Formula	Symmetry	Case	Functional	Remark	Result
InGa3N4	Cm	In vacancy	r²SCAN with HSE06 band edges	further charges may be stable	(3+/+) CTL above the VBM 0.86 eV; (3+/+) CTL below the CBM 1.32 eV; (+/0) CTL above the VBM 0.94 eV; (+/0) CTL below the CBM 1.25 eV; (0/-) CTL above the VBM 1.35 eV; (0/-) CTL below the CBM 0.83 eV
PdBaTe	I4₁md	Te-site I	DD-RSH-CAM	-	(+/0) CTL above the VBM 1.14 eV; (+/0) CTL below the CBM 0.00 eV